Simulation summary

Compound	Symmetry	Case	Method	Remark	Result	measured
Ga2PN	P3m1	-	HSE06	-	density of states within about 0.2 eV of the Fermi level 0.041 states/eV per atom	-
Nb8Sn	Fmmm	-	SevenNet-l3i5 (machine-learned potential)	-	bulk modulus 165 GPa	-
Ni2CuGa	P4/mmm	+2.25% [110]/[001] shear strain	HSE06	-	density of states within about 0.2 eV of the Fermi level 0.215 states/eV per atom; energy relative to the unstrained cell 1.999 meV/atom; shear stress 2.514 GPa	-
La2Cu	R-3m	-	r2SCAN	-	density 6.459 g/cm³; mean distance to the nearest neighbour 2.981 Å; lattice constant a 4.523 Å; lattice constant c 14.86 Å; mean distance from the Cu site to its 6 nearest neighbours 2.981 Å	-
K2AsF5	I4mm	-	LDA	-	lowest optical phonon at the zone centre (negative if imaginary) 61.78 cm⁻¹; mean electronic relative permittivity 2.336; long-wavelength refractive index (mean over directions) 1.528; birefringence (extraordinary less ordinary index) -0.062	-
anatase TiO2	I41/amd	-	GFN1-xTB (tight binding)	-	computed smallest direct gap 1.775 eV	smallest direct gap = 3.5 eV (anatase)
CaSr3S4	P4/mmm	-	LDA	doubtful	mean electron effective mass 0.39 m_e	-
In2Al3As4P	R3m	-	PBEsol	-	elastic constant C13 37.04 GPa; elastic constant C33 130.1 GPa; elastic constant C44 30.11 GPa; Poisson's ratio (Hill average) 0.281; Vickers hardness (empirical estimate) 5.206 GPa; longitudinal speed of sound in a polycrystal 5.083 km/s	-